GdCo2Ge2 in I4/mmm, +4.5% shear strain between [001] and [100]; r2SCAN meta-GGA (remark: doubtful); density of states within about 0.4 eV of the Fermi energy 0.503 states/eV per atom; E_strain 3.087 meV per atom; shear stress component 4.352 GPa